Calculated properties

Compound	Space group	Functional	Theoretical band gap E_g [eV]
TiMn2S6	No. 12	TM	0.0
Ni4CuSn	No. 12	BEEF-vdW	0.0